{"compound": "Ta(110) with adsorbed TiCl4 and no other surface species or termination layer", "system": "undissociated, 0.81 molecules/nm²", "method": "r²SCAN+rVV10", "shortest bond from adsorbate Ti to surface Ta [Å]": 2.63, "shortest bond from adsorbate Cl to surface Ta [Å]": 2.65, "largest Ti-Cl bond length change upon adsorption [Å]": 0.301}
{"compound": "wet-etch step in which HF and H3O⁺ in water jointly break the Ga-N bond of the GaN cluster model Ga(OH)2(H2O)-NHGa(OH)2(H2O)", "system": "route starting with metal binding of the new group, in 1 M pre-associated etchant with 3 extra explicit solvent waters", "method": "LC-ωPBE-D3(BJ)/SMD//B3LYP-D4", "remark": "this method missed its lab check; the metal has fewer neighbors than in many solids, so may react far more easily than its film; the metal may hold too few waters; ωB97M-V's barriers on metals are below measured ones; forms with a further bridge, which can be much lower, were left out", "largest free energy barrier at 25 °C measured from the reactants or any preceding minimum [kJ mol⁻¹]": 76.6, "log10 of the pseudo-first-order Eyring rate constant per bond in s⁻¹ at 25 °C and 1 mol/L preassociated etchant": -0.6}
{"compound": "CCHCC* on Cu(111)", "method": "rev-vdW-DF2", "shortest C–Cu bond length between adsorbate and surface [Å]": 1.92, "r_max(C–C), adsorbate-internal bonds [Å]": 1.42, "d_C–H of the adsorbed species [Å]": 1.10}
{"compound": "CH3CH2C adsorbed on Mo(110)", "method": "rev-vdW-DF2", "shortest C–Mo bond length between adsorbate and surface [Å]": 2.07, "r_max(C–C), adsorbate-internal bonds [Å]": 1.53, "max. C-H bond length (adsorbate) [Å]": 1.11}